Computed values

PBEsol+D3(BJ) predicts that Au4C6Se5S (P1) (remark: doubtful: it includes the strain energy of another functional's geometry) has a mixing energy relative to Au2C3S3 and Au2C3Se3 in the P-1 structure of 3.133 meV atom⁻¹.